Computed values

At the r²SCAN level, an O atom (bonded to 1 In and 3 Zn at 1.97 to 2.16 Å) (the lower in coupling of 2 such) in In-Zn-O in the amorphous phase (In:Zn at. ratio 1:2) (quenched structure 4, no defects) (remark: such values missed their lab check; a learned potential made the glass) shows a ¹⁷O NMR quadrupolar coupling parameter C_Q of -2.55 MHz and an electric field gradient asymmetry parameter of 0.82.

According to LAK on r²SCAN geometries, an O atom (bonded to 1 In and 2 Ga; 2.85 Å from the defect) at an O vacancy (charge +2; the missing O was bonded to 3 Ga; nearest metals Ga at 1.8 Å, Ga at 2.1 Å, Ga at 2.8 Å, In at 3.1 Å and Ga at 3.5 Å) in In-Ga-O in the amorphous phase (In:Ga at. ratio 1:2) (remark: such values missed their lab check; a learned potential made the glass) has a ¹⁷O NMR quadrupolar coupling parameter C_Q of 4.88 MHz.

According to HSE06 on r²SCAN geometries, an O atom (bonded to 3 Ga at 1.84 to 1.98 Å) in In-Ga-O in the amorphous phase (In:Ga at. ratio 1:5) (quenched structure 7, no defects) (remark: such values missed their lab check; a learned potential made the glass) has a ¹⁷O NMR quadrupolar coupling parameter C_Q of 5.16 MHz.

According to r²SCAN, an O atom (bonded to 1 Ga and 3 Zn; 2.73 Å from the defect) at an O vacancy holding two H (charge +2; as one H on metal and a hydroxyl; the missing O was bonded to 1 Ga and 3 Zn; nearest metals Zn at 1.8 Å, Zn at 1.9 Å, Ga at 2.2 Å, Zn at 2.9 Å and Ga at 3.3 Å) in non-crystalline In–Ga–Zn oxide with [In]:[Ga]:[Zn] = 1:3:2 (remark: such values missed their lab check; a learned potential made the glass) has a ¹⁷O NMR quadrupolar coupling parameter C_Q of 3.12 MHz and an electric field gradient asymmetry parameter of 0.84.

According to LAK on r²SCAN geometries, an O atom (bonded to 2 In, 1 Ga and 1 Zn; 2.81 Å from the defect) at an O vacancy holding one H (charge -1; as H on metal; the missing O was bonded to 1 In, 1 Ga and 1 Zn; nearest metals Ga at 1.7 Å, In at 2.2 Å, Zn at 2.4 Å, Zn at 3.1 Å and Zn at 3.2 Å) in non-crystalline In–Ga–Zn oxide with [In]:[Ga]:[Zn] = 1:1:2 (remark: such values missed their lab check; a learned potential made the glass; it may ionize in a larger cell; metals trap two of the electrons, and in HSE06 such forms are almost never as stable as charge +1) has a ¹⁷O NMR quadrupolar coupling parameter C_Q of -1.69 MHz.

According to r²SCAN, an O atom (bonded to 3 In and 1 Ga at 2.00 to 2.31 Å) in amorphous In-Ga oxide (In:Ga = 2:1) (defect-free, quenched sample 3) (remark: such values missed their lab check; a learned potential made the glass) has a ¹⁷O NMR quadrupolar coupling parameter C_Q of -1.64 MHz and an electric field gradient asymmetry parameter of 0.84.

At the HSE06 on r²SCAN geometries level, an O atom (bonded to 1 In and 2 Zn; 3.61 Å from the defect) at interstitial H (charge -1; as H on metal; nearest metals In at 1.8 Å, Zn at 2.5 Å, Zn at 2.6 Å, Zn at 2.7 Å and Zn at 3.2 Å) in In-Zn-O in the amorphous phase (In:Zn at. ratio 1:3) (remark: such values missed their lab check; a learned potential made the glass; usually not the lowest form at this charge) shows a ¹⁷O NMR quadrupolar coupling parameter C_Q of 4.67 MHz.

At the LAK on r²SCAN geometries level, an O atom (neighbours Ga at 1.81 Å (which has 4 O), Zn at 1.90 Å (4 O), Zn at 1.90 Å (4 O); 3.13 Å from the defect) at an O vacancy (charge +2; the missing O was bonded to 2 Ga and 2 Zn; nearest metals Ga at 2.1 Å, Zn at 2.2 Å, Ga at 2.4 Å, Ga at 3.5 Å and Zn at 3.5 Å) in Ga-Zn-O in the amorphous phase (Ga:Zn at. ratio 2:1) (remark: such values missed their lab check; a learned potential made the glass; includes a lasting rearrangement of the glass) shows a ¹⁷O NMR quadrupolar coupling parameter C_Q of 3.62 MHz and an electric field gradient asymmetry parameter of 0.53.